Simulation summary

Within GGA-PBEsol, Ba6HfSn3O14 (barium hafnium tin oxide) [Amm2] (remark: doubtful) is found to have a directionally averaged hole effective mass (harmonic mean) of 1.446 m_0.

GeFBr [P21/m] (keeping the SnFBr lattice) was studied in TASK, where its directionally averaged hole effective mass (harmonic mean) equals 0.950 m_0.

Within rVV10, C4H10 [P21/c] (at p = 3 GPa) (remark: doubtful) is found to have a directionally averaged hole effective mass (harmonic mean) of 1.858 m_0.

Within optB88-vdW, C5H3Br2N [Fmm2] is found to have a directionally averaged hole effective mass (harmonic mean) of 1.272 m_0.